Calculated properties

Ba2LaRh (P4/nmm) by PET-MAD-S 1.6 (machine-learned potential) -> volume 41.9 A^3/atom
CaAuInGa (C2/m), (100)-oriented surface, 5.2 Å film by PBEsol -> density of states within about 0.2 eV of the Fermi energy 0.627 states/eV per atom
TiPdGe (P-62m), point defect Sb_{Pd}, 1 in 9 by r2SCAN -> cell length a 6.632 Å, c-axis lattice parameter 3.789 Å, average of the 4 shortest interatomic distances from the doping site 2.771 Å, relative change in volume per atom 2.447 %
Be2ZnSe3 (Cc), point defect Sb_{Se} (site 1 of 3), 1 in 18 by HLE17 -> total spin magnetic moment of the cell 0.996 μ_B, largest atomic spin magnetic moment 0.286 μ_B
Hf3CoGa3 (C2/m) by PBEsol (remark: without LO-TO splitting) -> highest Γ-point phonon frequency 288 cm^-1
RuAsP (P2/m), neutral Ru-on-As antisite, 24-atom cell, from the pure elements by r2SCAN -> formation energy E_f 3.67 eV
Nb2NiSi2 (Immm) by r2SCAN -> cell length a 3.627 Å, lattice parameter b 5.038 Å, c-axis lattice parameter 7.735 Å
Ti5Pt3Ni2Ge5 (C2), point defect Ga_{Ge} (site 1 of 3), 1 in 10 by r2SCAN -> energy of substitution 0.69 eV
ordered In0.6Ga0.4As0.2Sb0.8 (Imm2), (100)-oriented surface, 8.9 Å film by r2SCAN -> mean nearest-neighbour distance 2.683 Å, slab thickness d between the centres of the outermost atoms 7.463 Å, min. internuclear distance 2.613 Å
BaAg2Al, film with its surfaces parallel to the (11-20) planes, about 11 Å thick (on the ordered crystal's own axes), with Au for the outermost Ag by BLYP -> electron work function 2.46 eV
MoReS3Te (Pm), nanosheet, 2 layers by rVV10 -> calculated bandgap energy 0.00 eV
Ta2CrFe2Ru (C2/m) by PBEsol -> mean nearest-neighbour (NN) distance of iron for a coordination number of 12 2.629 Å, mean nearest-neighbour (NN) distance of ruthenium for a coordination number of 12 2.633 Å